First-principles data

Task: estimate the transition-state theory on rev-vdW-DF2//r²SCAN+rVV10 (no better than guessing on published processes) result for the initial uptake of HfCl4 after the inhibitor 1-hexene (100 Pa; a layer with a one-molecule gap in each cell wherever it stays) on bare W(110) surface versus an amorphous Si3N4 surface with 4.3 NH2 per nm² and 4.3 NH per nm² (precursor partial pressure 10 Pa) (remark: this method missed its lab check on sticking probabilities; first steps on ideal surfaces, not a film's selectivity; one patch of a glass that a learned potential made; the limits are for a further step that takes 1 s or no time; the slab has a lower form; this approach missed its lab check on selectivity; uptake on Si3N4 may be too high; uptake on W(110) is rough).
Answer: lower bound on log10 of the ratio of uptake rates, W(110) to Si3N4, at 150 °C -3.0, lower bound on log10 of the ratio of uptake rates, W(110) to Si3N4, at 250 °C -5.8, lower bound on log10 of the ratio of uptake rates, W(110) to Si3N4, at 350 °C -7.7, upper limit of log10 of the uptake rate on W(110) over that on Si3N4 at 150 °C -1.5, upper limit of log10 of the uptake rate on W(110) over that on Si3N4 at 250 °C -2.1 and upper limit of log10 of the uptake rate on W(110) over that on Si3N4 at 350 °C -2.4